| crystal | space group | theory | result |
|---|---|---|---|
| hexagonal ZnCaOSe | P63mc, hexagonal | r²SCAN | mean on site force constant (Ca) 101 N/m; mean on site force constant (Zn) 138 N/m; mean on site force constant (O) 149 N/m; mean on site force constant (Se) 122 N/m |
| tetragonal AuBa2Te2F2 | P-4m2, tetragonal | r2SCAN+rVV10 | mean on site force constant (Ba) 78 N/m; mean on site force constant (Au) 80 N/m; mean on site force constant (Te) 87 N/m; mean on site force constant (F) 50 N/m |
| monoclinic Ca2LiSiN3 | P21/c, monoclinic | r²SCAN | mean on site force constant (Li) 75 N/m; mean on site force constant (Ca) 133 N/m; mean on site force constant (Si) 517 N/m; mean on site force constant (N) 246 N/m |
| monoclinic TlBSe3 | Cc, monoclinic | r²SCAN | mean on site force constant (Tl) 17 N/m; mean on site force constant (B) 213 N/m; mean on site force constant (Se) 145 N/m |
| rhombohedral Ru2Ba3O9 | R-3c, rhombohedral | r²SCAN | mean on site force constant (Ba) 74 N/m; mean on site force constant (Ru) 572 N/m; mean on site force constant (O) 160 N/m |
| monoclinic K3BP2 | C2/c, monoclinic | r2SCAN+rVV10 | mean on site force constant (K) 29 N/m; mean on site force constant (B) 299 N/m; mean on site force constant (P) 167 N/m |
| In3SeF7 | P3m1 | r2SCAN+rVV10 | mean on site force constant (In) 272 N/m; mean on site force constant (Se) 146 N/m; mean on site force constant (F) 109 N/m |
| rhombohedral KSn4P3O12 | R3c, rhombohedral | r²SCAN | mean on site force constant (K) 49 N/m; mean on site force constant (Sn) 191 N/m; mean on site force constant (P) 981 N/m; mean on site force constant (O) 324 N/m |
| hexagonal NiGe (nickel monogermanide) | P63/mmc, hexagonal | r²SCAN | mean on site force constant (Ni) 150 N/m; mean on site force constant (Ge) 128 N/m |
| rhombohedral InHg | R-3m, rhombohedral | r²SCAN | mean on site force constant (Hg) 40 N/m; mean on site force constant (In) 37 N/m |
| BaPd(SO4)2 | C2/m | r²SCAN | mean on site force constant (Ba) 81 N/m; mean on site force constant (Pd) 332 N/m; mean on site force constant (S) 1196 N/m; mean on site force constant (O) 362 N/m |
| orthorhombic Ti2S | Pnnm, orthorhombic | r²SCAN | mean on site force constant (Ti) 176 N/m; mean on site force constant (S) 196 N/m |
| tetragonal Zn2TeSe | I-42d, tetragonal | r2SCAN+rVV10 | mean on site force constant (Zn) 94 N/m; mean on site force constant (Te) 134 N/m; mean on site force constant (Se) 136 N/m |
| monoclinic ZrSi2O6 | C2/c, monoclinic | r²SCAN | mean on site force constant (Zr) 421 N/m; mean on site force constant (Si) 736 N/m; mean on site force constant (O) 340 N/m |
| MgZnO2 | Pna21 | r²SCAN | mean on site force constant (Mg) 217 N/m; mean on site force constant (Zn) 178 N/m; mean on site force constant (O) 209 N/m |
| triclinic SnCuF6 | P-1, triclinic | r²SCAN | mean on site force constant (Cu) 223 N/m; mean on site force constant (Sn) 545 N/m; mean on site force constant (F) 136 N/m |